First-principles data

r²SCAN run on cubic ZrCo₅ (space group F-43m) finished: lowest optical phonon at the zone centre (negative if imaginary) = 134.7 cm⁻¹